ZnCaSrS$_3$ in Cmcm / DFT (PBEsol) / mean electron effective mass 0.43 electron masses
ZrCuLa$_3$S$_7$ in P6$_3$, -2.4% equibiaxial strain in (10$\bar{1}$0) / DFT (r2SCAN) / mean electron effective mass 0.81 electron masses
CsGeN in P4/nmm / DFT-LDA (remark: doubtful: the cells may differ in a second way, such as a distortion that only some of them made, so their differences needn't come from the stated change) / mean electron effective mass 1.41 electron masses
SrGeF in R$\bar{3}$m, +4.5% [1$\bar{1}$00]/[11$\bar{2}$0] shear strain / PBEsol+D3 / mean electron effective mass 0.08 electron masses
KPH in P1, -1.5% uniaxial strain along [100] / DFT (r2SCAN) (remark: doubtful: this method may have relaxed the cell to another structure than the given one) / mean electron effective mass 0.52 electron masses
C$_{12}$H$_4$F$_4$Cl$_2$Se$_2$ in P$\bar{1}$ / r2SCAN+D3(BJ) (remark: doubtful) / mean electron effective mass 5.06 electron masses
HgLiFrSe$_2$ in I$\bar{4}$m2 / WC / mean electron effective mass 0.11 electron masses
C$_4$H$_{20}$Cl$_6$Ir$_2$O$_6$ in P$\bar{1}$ / r2SCAN+D3(BJ) (remark: doubtful) / mean electron effective mass 3.98 electron masses
C10H10FeN4O10 in P-1, at 1.5 GPa / rVV10 (remark: doubtful: the gap is so narrow that the bands may be inverted) / mean electron effective mass 5.01 electron masses
BiSbTe3, sheet / DFT (PBEsol) / mean electron effective mass 0.09 electron masses
KLaSn2O6 in P4/mmm, +2.4% uniaxial strain along [100], other dimensions held / SCAN / mean electron effective mass 0.22 electron masses
ordered Zn0.5Cd0.5S0.25Se0.25Te0.5 in Amm2, biaxial ε∥ = -2.4%, (001) plane / GLLB-SC / mean electron effective mass 0.11 electron masses
K3SbO4 in Imm2 / HLE16 / mean electron effective mass 0.81 electron masses
ZrHf$_3$O$_8$ in Cc / TASK / mean electron effective mass 1.04 electron masses
AlScLa$_2$O$_6$ in C2/m / DFT (r2SCAN) / mean electron effective mass 0.92 electron masses
NbVO$_5$ in P4/nmm, +1.5% strain along [100], no Poisson relaxation / r2SCAN+rVV10 (remark: doubtful) / mean electron effective mass 1.52 electron masses
AlSc$_2$AgO$_5$ in P3m1 / LDA+U / mean electron effective mass 0.59 electron masses
C$_{13}$H$_{12}$N$_2$O$_2$ in P$\bar{1}$ / HSE06+D3 (remark: doubtful) / mean electron effective mass 7.92 electron masses
HfGeO$_4$ in I$\bar{4}$m2 / DFT-LDA / mean electron effective mass 0.51 electron masses
KRbC$_2$O$_2$ in Cmcm, -1.5% [010] uniaxial strain / DFT (r2SCAN) / mean electron effective mass 0.64 electron masses
GeP$_2$O$_6$F$_2$ in P$\bar{3}$ / DFT (r2SCAN) / mean electron effective mass 0.76 electron masses
Rn in P6$_3$/mmc / rVV10 / mean electron effective mass 0.26 electron masses
AlInP$_2$ in P3m1 / DFT (PBEsol) / mean electron effective mass 0.35 electron masses
ScAgS$_2$ in P3m1 / DFT (r2SCAN) / mean electron effective mass 0.93 electron masses